InSn2ICl4 [I4/mcm]
functional: r2SCAN meta-GGA
ρ: 3.84 g/cm^3
energy relative to competing phases: 78 meV per atom
cohesion energy: 2.86 eV atom⁻¹

TbCuS$_{2}$ [P2$_{1}$/c, No. 14]
functional: r2SCAN meta-GGA
ρ: 6.38 g/cm^3
energy relative to competing phases: -20 meV per atom

defect chalcopyrite HgGa$_{2}$Te$_{4}$ [I-4, No. 82]
functional: r2SCAN+rVV10
ρ: 6.34 g/cm^3
energy relative to competing phases: -24 meV per atom
cohesion energy: 2.75 eV atom⁻¹
measured: density 6.481 g/cm³ (tetragonal defect chalcopyrite type, X-ray density)

Cs$_{2}$NaAsF$_{6}$ [Fm-3m, No. 225]
functional: r2SCAN meta-GGA
ρ: 4.55 g/cm^3
energy relative to competing phases: 52 meV per atom
cohesion energy: 3.75 eV atom⁻¹

Ti$_{3}$Ni$_{4}$P$_{4}$ [Pm, No. 6]
functional: r2SCAN meta-GGA
ρ: 5.80 g/cm^3
cohesion energy: 5.22 eV atom⁻¹
D(E$_{F}$): 0.236 per eV per atom

Hg$_{6}$(AsO$_{4}$)(BO$_{3}$) [R3, No. 146]
functional: r2SCAN meta-GGA
ρ: 8.70 g/cm^3
cohesion energy: 3.03 eV atom⁻¹

double perovskite Ba$_{2}$MgWO$_{6}$ [Fm-3m, No. 225]
functional: r2SCAN+U
ρ: 7.19 g/cm^3
energy relative to competing phases: -54 meV per atom

TlBi [Pm-3m]
functional: r2SCAN+rVV10
ρ: 11.37 g/cm^3
energy relative to competing phases: 124 meV per atom
cohesion energy: 2.33 eV atom⁻¹
D(E$_{F}$): 0.55 per eV per atom

LuCuSi [P6$_{3}$mc, No. 186]
functional: GGA-PBEsol
ρ: 8.88 g/cm^3
D(E$_{F}$): 0.18 per eV per atom

AgGaGeSe$_{4}$ [I-4, No. 82]
functional: r2SCAN+rVV10
ρ: 5.41 g/cm^3
cohesion energy: 3.45 eV atom⁻¹
measured: AgGaGeSe4 (tetragonal, I-42d): density 5.389 g/cm³ (calculated from X-ray cell)

K$_{2}$CdI$_{4}$ [P2$_{1}$, No. 4]
functional: r2SCAN meta-GGA
ρ: 3.76 g/cm^3
energy relative to competing phases: -4 meV per atom
cohesion energy: 2.41 eV atom⁻¹

half-Heusler ThNiSn
functional: r2SCAN meta-GGA
ρ: 9.63 g/cm^3
energy relative to competing phases: -107 meV per atom
cohesion energy: 5.35 eV atom⁻¹

Lu2RhIr [P4/mmm]
functional: r2SCAN meta-GGA
ρ: 14.44 g/cm^3
energy relative to competing phases: 17 meV per atom
D(E$_{F}$): 0.31 per eV per atom

TaGa$_{3}$ [I4/mmm, No. 139]
functional: r2SCAN meta-GGA
ρ: 10.41 g/cm^3
energy relative to competing phases: 5 meV per atom
cohesion energy: 4.32 eV atom⁻¹
D(E$_{F}$): 0.16 per eV per atom

BaTi2O5 [Cmmm]
functional: r2SCAN meta-GGA
ρ: 5.42 g/cm^3
cohesion energy: 6.50 eV atom⁻¹
measured: BaTi2O5 (monoclinic, C2): density 5.2 g/cm³ (single crystal)

CdTc2O6S2 [P-3m1]
functional: r2SCAN meta-GGA
ρ: 3.44 g/cm^3
energy relative to competing phases: 311 meV per atom
cohesion energy: 4.46 eV atom⁻¹

Ti$_{2}$PTe$_{2}$ [R-3m, No. 166]
functional: optB86b-vdW
ρ: 5.85 g/cm^3
energy relative to competing phases: -18 meV per atom
D(E$_{F}$): 0.48 per eV per atom

Cs$_{2}$HfS$_{3}$ [Cmcm, No. 63]
functional: r2SCAN+rVV10
ρ: 4.57 g/cm^3
energy relative to competing phases: -85 meV per atom
cohesion energy: 4.70 eV atom⁻¹

LiTaSiO$_{5}$ [Cc, No. 9]
functional: r2SCAN meta-GGA
ρ: 5.15 g/cm^3
cohesion energy: 6.54 eV atom⁻¹

ThGe$_{2}$ [Cmmm, No. 65]
functional: r2SCAN meta-GGA
ρ: 8.88 g/cm^3
energy relative to competing phases: -50 meV per atom
cohesion energy: 5.24 eV atom⁻¹
D(E$_{F}$): 0.32 per eV per atom
measured: ThGe2 (ZrSi2 type, Cmcm): density 8.66 g/cm³ (X-ray)

TiP-type ZrP
functional: GGA-PBEsol
ρ: 5.60 g/cm^3
D(E$_{F}$): 0.28 per eV per atom
measured: density 5.57 g/cm³ (β, X-ray)

SrIn$_{4}$ [I4/mmm, No. 139]
functional: GGA-PBEsol
ρ: 6.38 g/cm^3
D(E$_{F}$): 0.21 per eV per atom

K$_{3}$AuGe$_{4}$ [Pmmn, No. 59]
functional: r2SCAN meta-GGA
ρ: 4.13 g/cm^3
energy relative to competing phases: -53 meV per atom
cohesion energy: 3.00 eV atom⁻¹

CsKCl$_{2}$F$_{2}$ [P4/mmm, No. 123], spin-unpolarized
functional: r2SCAN meta-GGA
ρ: 3.01 g/cm^3
cohesion energy: 2.96 eV atom⁻¹